{"compound": "low-cristobalite SiO2(101) (single-silanol coverage: 4.9 nm⁻²)", "system": "band of the Si-O stretch of O bonded to Al and Si (mixed with the Al-O stretch of O bonded to Al and Si; one mode per cell) at the reacting site after the step O-SiMe3* + AlMe3 → O-AlMe2* + SiMe4 (earlier: SiMe3(NMe2) binds at O-H and loses NMe2 as HNMe2), 1.6 nm² supercell", "method": "rev-vdW-DF2", "remark": "such values missed their lab check in r2SCAN+rVV10; the product may have lower forms", "harm. freq. [cm-1]": 1052}